Simulation summary

Q: What does r2SCAN-D4//PBE0-D3(BJ) give for the gas-phase reaction Zn(NEt2)2 + H2O → Zn(NEt2)(OH) + HNEt2 (remark: not checked against measurements; the saddle lies below the separated products; the reactants first form a complex; the barrier from the reactants' complex may be much higher)?
A: The ΔH‡ (298 K), one step, relative to separated reactants is -31.3 kJ mol⁻¹.

Task: estimate the DFT (PBEsol) result for a supported Re_2 cluster on a single layer of WSe2 (no reaction with the surface) (remark: the same calculation in r2SCAN+rVV10 missed its lab check; rests on an intact structure that is metastable against reacting with the surface).
Answer: energy of the heaped or upright form less the flat-lying form -0.65 eV

Q: What does r2SCAN+rVV10 give for the reaction O-H* + HfCp(NMe2)3 → O-Hf(C5H5)(NMe2)2* + HNMe2 (HfCp(NMe2)3 = (cyclopentadienyl)tris(dimethylamido)hafnium) at a full inhibitor layer of butyl(dimethylamino)dimethylsilane (bound by SiMe2(nBu)(NMe2) + H* → SiC6H15* + C2H7N; 2.1 per nm²), less one molecule per cell, on amorphous SiO2 with 4.1 OH per nm² (1.45 nm² cell) (remark: not checked against measurements; one patch of a glass that a learned potential made; the slab has a lower form)?
A: The adsorbed-product state energy with respect to the isolated reactants is -2.05 eV and the reaction energy to the fully separated products, referenced to the separated reactants is -1.47 eV.

Task: estimate the rev-vdW-DF2 with HSE06 band edges result for interstitial Cl in monoclinic ZrO2 (P21/c) (with the pure elements as reservoirs) (remark: a lower state may be missing; not checked against measurements).
Answer: formation energy (E_F = E_g/2) 3.04 eV and preferred defect charge q with the electron chemical potential at mid-gap -1 e

Q: What does ωB97M(2) with measured sublimation enthalpies and rev-vdW-DF2's formation energy of the solid give for the reaction Ta(N(CH3)2)5(g) + 2 SiHCl3(g) → TaSi2(s) + 5 HCN(g) + 1/2 H2(g) + 5 CH4(g) + 6 HCl(g) (remark: the same calculation in ωB97M-V missed its lab check)?
A: The enthalpy of reaction at 298 K is 8.47 eV.

Task: estimate the LAK on r2SCAN geometries result for an H that isn't a hydroxyl's at an O vacancy holding two H (charge +1; with a neutral H atom or a hole on O) in amorphous InGaZnO4 of low density (4.75 g/cm³) (remark: not checked against measurements; a learned potential made the glass; such forms are almost never the stable ones; some sites aren't minima in HSE06; some sites ionize in HSE06).
Answer: mean ¹H Fermi contact hyperfine coupling across 4 sites 581 MHz, minimum isotropic ¹H hyperfine coupling constant over 4 sites 17 MHz, isotropic ¹H HFCC (max. of 4 sites) 1086 MHz and variability (1 SD) of the Fermi contact term of the ¹H hyperfine interaction across 4 sites 563 MHz

Task: estimate the ωB97X-D3(BJ) result for the TS of the addition reaction WOCl4(g) + HCl(g) → W(OH)Cl5(g) (on the singlet surface).
Answer: H···Cl separation in the bond undergoing cleavage 1.54 angstrom, MBO of the breaking H–Cl bond 0.53, r_W–Cl (forming bond) 2.61 angstrom, MBO of the forming W–Cl bond 0.56, r_H–O (forming bond) 1.25 angstrom and MBO of the forming H–O bond 0.39

Q: What does r2SCAN+rVV10 give for the band of the O-H stretch of hydrogen-bonded OH bonded to two Hf (2 modes per cell) at the reacting site before the step O-H* + Hf(OMe)4 → O-Hf(OMe)3* + MeOH on hydroxylated monoclinic HfO2(-111) slab carrying 2.3 bridging and 2.3 terminal OH groups per square nanometer (cell covering 1.3 square nanometres) (remark: such values missed their lab check in r2SCAN+rVV10; rough for a hydrogen-bonded group)?
A: The anharmonicity-corrected wavenumber (Morse model) is 2811 cm-1.

Task: estimate the r2SCAN meta-GGA result for B on N's site next to interstitial H in h-BN (P63/mmc) (at the measured lattice, charge +1, Cs symmetry, local vibrational mode: the highest of 2, mainly a stretch of B-H).
Answer: harmonic wavenumber ν̃ 2118 cm-1, harmonic vibrational frequency (96-site supercell, single k-point) 2138 cm-1, ω_harm (defect H → D) 1583 cm-1 and harmonic vibrational frequency with the defect's ¹¹B replaced by ¹⁰B 2126 cm-1

Task: estimate the optB88-vdW//r2SCAN+rVV10 result for an inhibitor layer of methoxytrimethylsilane (bound by SiMe3(OMe) → SiC4H11O* + ½ H2) on clean Cu(111) surface (cell footprint 1.48 nm²) (remark: r2SCAN+rVV10 missed its lab check on layers' densities and losses; the full layer is bonded otherwise than a lone molecule; the full layer is unfavourable at 200 °C and 100 Pa; this layer may not form).
Answer: saturation density of molecules, until sites are exhausted or further molecules bind over 0.5 eV more weakly than the first 2.7 molecules per nm²

Task: estimate the HSE06-D3(BJ)//r2SCAN+rVV10 result for the reaction O-H* + HfCl4 → O-HfCl3* + HCl at a full inhibitor layer of (dimethylamino)trimethylsilane (bound by SiMe3(NMe2) + H* → SiC3H9* + C2H7N; 2.5 per nm²) on amorphous Si2N2O surface terminated with 1.7 NH2, 3.4 OH and 3.4 NH groups per nm² (cell footprint 1.18 nm²) (remark: not checked against measurements; from a constrained structure, not a true saddle; its edge-sharing tetrahedra may be unusually reactive; one patch of a glass that a learned potential made; the slab has a lower form).
Answer: ΔE_TS (vs. separated reactants) 1.48 eV, activation energy from the adsorbed state 2.16 eV and shift of the transition-state energy by the inhibitor, inhibited less uninhibited surface, each at its best site 2.55 eV

Task: estimate the harmonic transition-state theory on rev-vdW-DF2 result for the reaction Ni(acac)2* → Ni(acac)* + acac* on Al/Ni-terminated NiAl(110) precovered with 2.4 CH3 per nm² (1.64 nm² cell, acac: acetylacetonate) (remark: this method missed its lab check on clean surfaces' barriers; only an estimate, as no saddle converged; may be too fast, as any rise to the separated fragments isn't counted).
Answer: log10 of the forward rate coefficient in s⁻¹ at 200 °C 7.4, log10 of the forward rate coefficient in s⁻¹ at 300 °C 8.3 and log10 of the forward rate coefficient in s⁻¹ at 400 °C 9.0

Q: What does PBEsol + Boltzmann transport with a constant mean free path give for orthorhombic YPdSi (Pmmn) (r2SCAN-optimized geometry with lattice parameters a < c < b) (remark: the same calculation in r2SCAN missed its lab check; so anisotropic that a polycrystal's value can lie far from the mean)?
A: The Hall carrier concentration n_H at 295 K (from the magnitude of the mean R_H) is 1.53 ×10²² cm⁻³ and the carrier Hall mobility normalised to a mean free path of 1 nm at 295 K is 1.62 cm²/Vs.

Task: estimate the transition-state theory on optB88-vdW//r2SCAN+rVV10 result for the reaction MeSO3H → CH3SO3* + H* (MeSO3H = methanesulfonic acid) on a-Si3N4 with 4.3 NH2/nm² and 4.3 NH/nm² (supercell area 1.16 nm², p_gas = 10 Pa) (remark: r2SCAN+rVV10 missed its lab check on sticking probabilities; its edge-sharing tetrahedra may be unusually reactive; no saddle was found; one patch of a glass that a learned potential made; the product can fall back, so it assumes a further step that takes 1 s; the slab has a lower form).
Answer: log10 of the site-normalized net reaction rate in s⁻¹ at 150 °C, with competing channels neglected 4.4, log10 of the site-normalized net reaction rate in s⁻¹ at 250 °C, with competing channels neglected 3.5, log10 of the site-normalized net reaction rate in s⁻¹ at 350 °C, with competing channels neglected 0.8 and log10 of the site-normalized net reaction rate in s⁻¹ at 450 °C, with competing channels neglected -1.2

Q: What does RPBE//rev-vdW-DF2 give for the reaction AlH3(N(CH3)3)* → AlH3* + N(CH3)3* on Al-terminated θ-CuAl2(001) precovered with 1.1 acac per nm² (1.83 nm² cell, acac: acetylacetonate) (remark: only an estimate, as no saddle converged; the clean surface's cell may differ in width)?
A: The transition-state energy relative to that on the clean surface, both referenced to the gas phase is 0.21 eV.

Q: What does rev-vdW-DF2 give for the reaction CHCHCHC* → CCHCHC* + H* on Si/Ti-terminated C54-TiSi2(131) (axes a < b < c) (remark: not checked against measurements)?
A: The reaction energy E_rxn, non-interacting separate adsorbates is 0.52 eV.